Computed values

Compound & Space group & Theory & Result \\
\hline
Sc3Si2 & P4/mbm & r²SCAN+rVV10 & compression modulus 97 GPa \\
Zn3BeS4 & I-42m, tetragonal & Boltzmann equation in the hybrid HSE06 & HSE06 BTE fraction of phonon thermal conductivity arising from intermode tunneling at 300 K 0.50 %; κ_L,max/κ_L,min at 300 K (HSE06, BTE) 1.08; smallest eigenvalue of κ_lat (HSE06, phonon BTE, T = 300 K) 18.35 W m-1 K-1; mean relative phonon linewidth at 300 K (BTE, HSE06) 0.75 %; orientation-averaged phonon thermal conductivity at 300 K calculated with the HSE06 hybrid functional 18.81 W m-1 K-1 \\
Ca2SnO4 & Pbam, orthorhombic & r²SCANh & static k value 11.3 \\
monoclinic LaTaO4 (10-2) surface & - & DFT-r2SCAN & surface energy σ 1.01 J m-2 \\